Calculations on Ga3La2Pt4Si [No. 115] with DFT (r2SCAN) yield an interband ε2 (0.5 eV) of 69, an interband ε2 (0.75 eV) of 60, an interband ε2 (1 eV) of 43, an interband ε2 (1.25 eV) of 30, an interband ε2 (1.5 eV) of 19 and an interband ε2 (2 eV) of 13.